Calculated properties

ordered Cd0.5Zn0.5S (space group P3m1, trigonal) (-2% biaxial strain in the (11-20) plane) was studied in DFT-PBEsol, where its lowest optical phonon frequency at Γ (imaginary shown as negative) equals 49.72 1/cm.
Within DFT-r2SCAN, CuPt-ordered InGaSb2 (space group R3m) (+0.75% biaxial strain in the (0001) plane) is found to have a mean atomic volume of 32.4 Å³/atom.
Within DFT-PBEsol, LaScO3 (space group P3m1, trigonal) is found to have an average electron effective mass of 1.02 mₑ.
Within MACE-MPA-0 (machine-learned potential), ordered Cd0.8Zn0.2S0.6Te0.4 (space group I4mm, tetragonal) is found to have a lowest optical phonon frequency at Γ (imaginary shown as negative) of -151.1 1/cm.